According to r2SCAN, orthorhombic ZrNb2C3 (Immm, #71) has a G of 201 GPa and a Young's modulus of elasticity of 489 GPa. At the r2SCAN level, Sr24Sb7(BO3)8P (P-3m1) shows a G of 39 GPa and a Young's modulus of elasticity of 95 GPa. According to r2SCAN+rVV10, Gd2Sb (I4/mmm) has a G of 27 GPa and a Young's modulus of elasticity of 70 GPa. According to r2SCAN, rhombohedral Ca3Nb4O12F2 (R-3m, #166) has a G of 90 GPa and a Young's modulus of elasticity of 221 GPa.